First-principles data

Calculations on YZrInGa (#99) (on the lattice of ScZrInGa) with PBEsol yield a resistivity times mean free path, ρλ (along c) of 29.32 10⁻¹⁶ Ω m².